Computed values

When an Au atom occupying an Zr site in amorphous Ru50Zr50 (average over sites) is calculated with RPBE on r²SCAN geometries (remark: the same calculation in r2SCAN missed its lab check; a learned potential made the glass; some hops end in hardly any well; only 1 site gave a value; sites were chosen for an easy hop of the host's atom), the Q − Q_self for the vacancy hop, with Zr as the self-diffusing atom (barrier difference less binding) is -0.02 eV.
We ran r²SCAN on Na on Zr's site in amorphous Zr41Si11N48 (mean over sites) (remark: not checked against measurements; a learned potential made the glass; other atoms move most in some hops; some hops don't start from their lowest state; some hops differ from the host atom's; sites were chosen for an easy hop of the host's atom) and found that its Q − Q_self for the vacancy hop, with Zr as the self-diffusing atom (barrier difference less binding) is -1.13 eV.